DFT results

crystal & space group & functional & result \\
\hline
Rb$_{5}$BiO$_{4}$F$_{2}$ & No. 38 & r²SCAN+rVV10 & electron density-of-states effective mass 0.87 m0; conduction-band effective DOS at 300 K 2.1e+19 per cm³; energy separation between the two lowest conduction bands 2.44 eV; hole effective mass m$_{h}$* 7.0 m0; density of states effective mass of holes 12 m0; hole effective density of states (Nv) at 300 K 1.1e+21 per cm³ \\
C$_{12}$H$_{10}$CuN$_{4}$O$_{4}$ & No. 14 & r²SCAN+rVV10 & distance to the convex hull 466 meV atom⁻¹; atomisation energy per atom 4.87 eV/atom; density 1.88 g/cm3 \\
Cs$_{2}$PdPu$_{3}$O$_{12}$ & No. 148 & r²SCAN+U & average Bader volume per Cs atom 40.0 Å3; average Bader volume per Pd atom 10.9 Å3; average Bader volume per Pu atom 14.2 Å3; average Bader volume per O atom 15.5 Å3 \\
Cs2GaBr5 & I4mm & r²SCAN+rVV10 & average Bader volume per Cs atom 38.3 Å3; average Bader volume per Ga atom 12.1 Å3; average Bader volume per Br atom 38.6 Å3 \\
K3YU2O9 & P-3m1 & r²SCAN & electron density-of-states effective mass 24 m0; conduction-band effective DOS at 300 K 2.9e+21 per cm³; energy separation between the two lowest conduction bands 0.00 eV; hole effective mass m$_{h}$* 2.3 m0; density of states effective mass of holes 4.3 m0; hole effective density of states (Nv) at 300 K 2.2e+20 per cm³ \\
AgSeO₄ & Pnma, No. 62 & r²SCAN & antiferromagnetic ordering temperature 175 K; T$_{MF}$ 255 K; Weiss constant θ -242 K; width of the magnon spectrum 213 meV; maximum magnon velocity 110 km/s; slowest spin-wave velocity v$_{sw}$ 47 km/s \\
Li$_{3}$Ag$_{3}$ZnF$_{8}$ & No. 166 & r²SCAN shifted to the HSE06 gap & energy at which direct absorption first reaches 1 per micrometre 4.56 eV; computed excess of the optical onset over the energy gap 0.69 eV; energy at which direct absorption first reaches 10 per micrometre 5.95 eV; α$_{dir}$(589 nm) 0.00 per μm; theoretical maximum power conversion efficiency of a 0.5 μm thick solar cell from direct absorption 0.0 % \\
Tl2YPuS4 & P2/m & r²SCAN+rVV10 & electron m* (∥ b) 4.5 m0; m$_{e}$*[100] 6.9 m0 \\